First-principles data

ordered In0.5Al0.5P [P-4m2, no. 115], Cu_In by DD-RSH-CAM (remark: this charge state isn't settled) → nearest-neighbour Cu–P distance, charge state 0 2.37 Å, Cu displacement from the ideal lattice site, charge state 0 0.08 Å, nearest-neighbour Cu–P distance, charge state -1 2.39 Å, Cu displacement from the ideal lattice site, charge state -1 0.03 Å, nearest-neighbour Cu–P distance, charge state -2 2.38 Å, Cu displacement from the ideal lattice site, charge state -2 0.01 Å